Simulation summary

| Compound | Space group | Case | Theory | Remark | Result |
|---|---|---|---|---|---|
| initially clean Al(110) surface with F at a coverage of 26.7 × 10¹⁴ cm⁻² | - | recoil ejection of F from the surface, 0.90 nm² slab at 0 K, outermost F with 2 bonds to substrate Al, launched at 9.202 eV along the outward normal, single run | r2SCAN molecular dynamics | - | instantaneous E_k of F in the surface-normal direction at 5.72 fs 7.79 eV; instantaneous E_k of F in the surface-normal direction at 12.21 fs 5.56 eV; instantaneous E_k of F in the surface-normal direction at 18.61 fs 4.02 eV; instantaneous E_k of F in the surface-normal direction at 27.78 fs 2.75 eV; instantaneous E_k of F in the surface-normal direction at 38.74 fs 2.01 eV; instantaneous E_k of F in the surface-normal direction at 49.13 fs 1.66 eV |
| 4H-SiC | P63mc | B on C's site next to Mg on Si's site, on the hexagonal site of Si and the quasi-cubic site of C, net spin 2 μB at charge +1 and 1 μB at charge 0, in a metastable form at charge +1 | HISS | one charge is never the lowest (negative U); this method missed its lab check | trap level E_t − E_v (+/0) 0.44 eV; trap depth E_c − E_t (+/0) 3.24 eV |
| Nb2O5 in the amorphous state | - | reaction Nb-O + HF → Nb-F + H-O of one molecule with one Nb-O bond, in the activated complex for reaction at Nb in 6-fold O coordination, cleaving a typical 2 Å bond to O that links 2 Nb at an angle of 163° | r2SCAN+rVV10 | a learned potential made the glass; other bonds change too; the attacked bond doesn't fully break | imaginary frequency (rest of the glass fixed) 463 cm-1; internuclear distance r between the attacked niobium and the leaving oxygen 2.23 Å; Nb(attacked)–F(molecule) distance 2.71 Å; F(molecule)–H(transferred) distance 1.18 Å; leaving O–transferred H separation 1.23 Å |
| gas-phase silylation TS for IrCl(CO)3 + Si2Cl6 → Ir(SiCl3)(CO)3 + SiCl4 | - | step 2 of 2 on the singlet surface | ωB97X-D3(BJ) | - | magnitude of the imaginary wavenumber 129 cm-1; additional inter-reactant Ir–Si bond distance 2.92 Å; MBO of the extra Ir–Si bond between the two reactants 0.21; C–Si bond length for the shorter additional bond between the two reactants 2.83 Å; Mayer bond order of the shorter additional C-Si bond between the two reactants 0.14; length of the longer additional bond between the reactants (C-Si) 2.97 Å |
| Te-doped 2H-MoS2 (P63/mmc, 6.25% of S sites substituted, 2.3×10²¹ cm⁻³) | - | layered crystal in bulk form, neutral dopant superlattice, r2SCAN+rVV10 cell parameters of the undoped host, SOC excluded | TASK on r2SCAN+rVV10 geometries | not checked against measurements | zone-folding-corrected conduction-band group velocity relative to the undoped band's, at the Fermi level that one electron per dopant would give 1.14; spectral weight of the unfolded conduction band at the level corresponding to one electron per dopant 87 %; relative Te weight in conduction-band states at the one-electron-per-dopant filling level 3.2 %; projected weight of the undoped conduction band on the atom to be replaced, at the level one electron per dopant would reach 1.8 % |
| hydrogen-passivated Si0.5Ge0.5(100)-2×1 surface (one H on each dimer atom) | - | surface Ge atom (bonded to H and 2 Ge, and to Al of the adsorbate; 0.3 Å above the adsorbate-free surface's top heavy atom) beside reacted Al(NMe2)3 (inserted into a surface Ge-Si bond), adsorbate coverage of 0.82 per nm² | r2SCAN on r2SCAN+rVV10 geometries | one random arrangement of the alloy; other products may be lower | Bader charge on Ge in the ground state -0.17 e; Q_Bader of Ge (final state, incl. core-hole charge) -0.29 e |
| dissociation of adsorbed (CH3)3CNH2 into adsorbed CH3C(CH2)(CH3)NH2 and H on F-precovered Rh(111) (9.9 F atoms per nm²) | - | in-plane cell area 1.01 nm² | RPBE//rev-vdW-DF2 | any barrier to entering the layer is left out | transition-state energy relative to the gas-phase reactant 0.13 eV |
| low quartz (O2Si) | - | S_O-Sn_Si associate, total magnetic moment 0 μB for q = +2 and 1 μB for q = +1, metastable configuration at q = +1 | DD-r2SCAN | it has rearranged away from the named sites; one charge is never the lowest (negative U); such values missed their lab check | relaxation energy in charge state +2, from the equilibrium geometry of charge state +1 2.04 eV; relaxation energy in charge state +1, from the equilibrium geometry of charge state +2 2.29 eV |